{"formula": "NiRhF₆", "sg": "No. 148", "case": "substitutional oxygen impurity at the fluorine site, 4.17% O", "xc": "HSE06", "remark": "doubtful: two programs disagree under PBEsol", "total spin moment per cell [Bohr magnetons]": 11}
{"formula": "CrO2", "sg": "Pnma", "case": "S substituting for O (site 2 of 2), 12.5% S", "xc": "rMGGAC", "remark": "doubtful: the k-mesh, or the interpolation on it, may be too coarse", "total spin moment per cell [Bohr magnetons]": 8.503}
{"formula": "ordered LiIn₀.₅Ga₀.₅S₂", "sg": "No. 82", "case": "substitutional tin impurity at the indium site, 1 in 4", "xc": "LMBJ", "total spin moment per cell [Bohr magnetons]": 1, "max. atomic spin moment m_s [Bohr magnetons]": 0.214}
{"formula": "Mg₂TiO₄", "sg": "No. 91", "case": "substitutional gold impurity at the magnesium site (4-fold site), 1 in 8", "xc": "PBEsol", "remark": "doubtful: the moment doesn't fit the electron count, so bands are partly filled on this k-mesh", "total spin moment per cell [Bohr magnetons]": 0.874, "max. atomic spin moment m_s [Bohr magnetons]": 0.365}
{"formula": "MgScCrS₄", "sg": "No. 74", "case": "neutral chromium antisite on the magnesium site, 28-atom cell", "xc": "mTASK", "total spin moment per cell [Bohr magnetons]": 16, "max. atomic spin moment m_s [Bohr magnetons]": 3.814}
{"formula": "AgCoF₄", "sg": "No. 10", "case": "substitutional nickel impurity at the cobalt site, 1 in 4", "xc": "vdW-DF-cx", "total spin moment per cell [Bohr magnetons]": 2.999, "max. atomic spin moment m_s [Bohr magnetons]": 2.938}
{"formula": "Sn₃GeSi₈", "sg": "No. 156", "case": "neutral vacancy on the silicon sublattice (site 3 of 8), 48-atom cell", "xc": "LDA", "remark": "doubtful", "total spin moment per cell [Bohr magnetons]": 0.222, "max. atomic spin moment m_s [Bohr magnetons]": 0.091}
{"formula": "CsBr3", "sg": "R-3m", "case": "S substituting for Br (2-fold site), 1 in 24", "xc": "r2SCAN", "total spin moment per cell [Bohr magnetons]": 1, "max. atomic spin moment m_s [Bohr magnetons]": 0.538}
{"formula": "Sc₄AgCu", "sg": "No. 123", "case": "substitutional cadmium impurity at the copper site, 1 in 4", "xc": "HSEsol", "remark": "doubtful", "total spin moment per cell [Bohr magnetons]": 11.03}
{"formula": "ordered Mg₀.₅Cd₀.₅S₀.₅Se₀.₅", "sg": "No. 8", "case": "substitutional sodium impurity at the magnesium site (next to 1 S and 3 Se), 1 in 8", "xc": "r2SCAN", "remark": "doubtful: the moment doesn't fit the electron count, so bands are partly filled on this k-mesh", "total spin moment per cell [Bohr magnetons]": 0.782, "max. atomic spin moment m_s [Bohr magnetons]": 0.211}
{"formula": "In₄SnO₈", "sg": "No. 12", "case": "neutral vacancy on the indium sublattice (4-fold site), 26-atom cell", "xc": "mBJ", "total spin moment per cell [Bohr magnetons]": 3, "max. atomic spin moment m_s [Bohr magnetons]": 0.790}
{"formula": "NaCuMnSe₂", "sg": "No. 8", "case": "substitutional zinc impurity at the copper site, 1 in 6", "xc": "r2SCAN+rVV10", "remark": "doubtful", "total spin moment per cell [Bohr magnetons]": 0.139, "max. atomic spin moment m_s [Bohr magnetons]": 4.229}
{"formula": "Na₂ZrF₆", "sg": "No. 162", "case": "neutral zirconium self-interstitial, 27-atom cell", "xc": "r2SCAN+D3(BJ)-ATM", "total spin moment per cell [Bohr magnetons]": 2, "max. atomic spin moment m_s [Bohr magnetons]": 0.578}
{"formula": "LaCoN3", "sg": "P-1", "case": "neutral N vacancy (4-fold site), 30-atom cell", "xc": "LDA+U", "total spin moment per cell [Bohr magnetons]": 9, "max. atomic spin moment m_s [Bohr magnetons]": 2.399}
{"formula": "LiLa₂RuO₆", "sg": "No. 14", "case": "neutral oxygen self-interstitial, 40-atom cell", "xc": "PBEsol", "remark": "not the ground state", "total spin moment per cell [Bohr magnetons]": 12, "max. atomic spin moment m_s [Bohr magnetons]": 1.569}
{"formula": "Sc5Al3N8", "sg": "P-4", "case": "neutral N vacancy (next to 2 Al and 2 Sc), 32-atom cell", "xc": "rMS-RPBEl", "total spin moment per cell [Bohr magnetons]": 0.998, "max. atomic spin moment m_s [Bohr magnetons]": 0.136}
{"formula": "TlIn₄I₅", "sg": "No. 166", "case": "neutral indium antisite on the iodine site (site 1 of 3), 30-atom cell", "xc": "vdW-DF2", "remark": "doubtful: the moment doesn't fit the electron count, so bands are partly filled on this k-mesh", "total spin moment per cell [Bohr magnetons]": 1.881, "max. atomic spin moment m_s [Bohr magnetons]": 0.501}
{"formula": "LiLa₂FeO₆", "sg": "No. 148", "case": "substitutional aluminum impurity at the oxygen site, 1 in 24", "xc": "r2SCAN+rVV10", "remark": "not the ground state", "total spin moment per cell [Bohr magnetons]": 17, "max. atomic spin moment m_s [Bohr magnetons]": 3.929}
{"formula": "Mn3Ru3ZnP4", "sg": "P-6m2", "case": "As substituting for P (9-fold site), 1 in 12", "xc": "HSE06", "total spin moment per cell [Bohr magnetons]": 31.07, "max. atomic spin moment m_s [Bohr magnetons]": 3.659}
{"formula": "B1 GaN", "case": "substitutional cadmium impurity at the gallium site, 1 in 27", "xc": "PBEsol", "remark": "doubtful", "total spin moment per cell [Bohr magnetons]": 0.553, "max. atomic spin moment m_s [Bohr magnetons]": 0.043}
{"formula": "Sr2SnO4", "sg": "P42/ncm", "case": "V substituting for Sn, 1 in 4", "xc": "PBEsol+U", "total spin moment per cell [Bohr magnetons]": 1, "max. atomic spin moment m_s [Bohr magnetons]": 1.002}
{"formula": "RbCrSe₂", "sg": "No. 164", "case": "substitutional chlorine impurity at the selenium site, 1 in 18", "xc": "r2SCAN", "total spin moment per cell [Bohr magnetons]": 28, "max. atomic spin moment m_s [Bohr magnetons]": 3.459}
{"formula": "Co2FeAl", "sg": "Fm-3m", "case": "Pt substituting for Co, 1 in 16", "xc": "PBEsol", "total spin moment per cell [Bohr magnetons]": 40.27, "max. atomic spin moment m_s [Bohr magnetons]": 2.781}
{"formula": "ordered Cs₀.₄Li₀.₆At", "sg": "No. 12", "case": "substitutional lead impurity at the lithium site (6-fold site), 1 in 9", "xc": "PBEsol", "total spin moment per cell [Bohr magnetons]": 1, "max. atomic spin moment m_s [Bohr magnetons]": 0.408}
{"formula": "Cd₆S₄SeTe", "sg": "No. 146", "case": "substitutional indium impurity at the cadmium site (next to 3 S and 1 Se), 1 in 12", "xc": "LDA", "remark": "doubtful: the moment doesn't fit the electron count, so bands are partly filled on this k-mesh", "total spin moment per cell [Bohr magnetons]": 0.782, "max. atomic spin moment m_s [Bohr magnetons]": 0.176}
{"formula": "Sr₂AlNbO₆", "sg": "No. 225", "case": "substitutional beryllium impurity at the aluminum site, 1 in 4", "xc": "r2SCAN+rVV10", "remark": "doubtful", "total spin moment per cell [Bohr magnetons]": 0.310, "max. atomic spin moment m_s [Bohr magnetons]": 0.028}
{"formula": "Zn₂TiO₄", "sg": "No. 227", "case": "neutral vacancy on the titanium sublattice, 28-atom cell", "xc": "r2SCAN+rVV10", "total spin moment per cell [Bohr magnetons]": 4, "max. atomic spin moment m_s [Bohr magnetons]": 0.695}
{"formula": "chalcopyrite AgGaS2", "sg": "I-42d", "case": "Pd substituting for Ag, 25% Pd", "xc": "PBEsol", "total spin moment per cell [Bohr magnetons]": 0.974, "max. atomic spin moment m_s [Bohr magnetons]": 0.436}
{"formula": "HfFe₄Pt", "sg": "No. 216", "case": "neutral vacancy on the hafnium sublattice, 24-atom cell", "xc": "HSE12s", "remark": "doubtful", "total spin moment per cell [Bohr magnetons]": 48.14}
{"formula": "CuN3C3H4Cl", "sg": "P-1", "case": "neutral C interstitial, 24-atom cell", "xc": "rVV10", "total spin moment per cell [Bohr magnetons]": 2}
{"formula": "CuInCr₄Se₈", "sg": "No. 119", "case": "substitutional arsenic impurity at the selenium site (next to 3 Cr and 1 Cu), 1 in 16", "xc": "HSEsol", "total spin moment per cell [Bohr magnetons]": 22.93, "max. atomic spin moment m_s [Bohr magnetons]": 3.099}
{"formula": "In₃Al₃PSb₅", "sg": "No. 156", "case": "neutral antimony antisite on the indium site (next to 4 Sb), 36-atom cell", "xc": "LAK", "remark": "doubtful", "total spin moment per cell [Bohr magnetons]": 0.125, "max. atomic spin moment m_s [Bohr magnetons]": 0.031}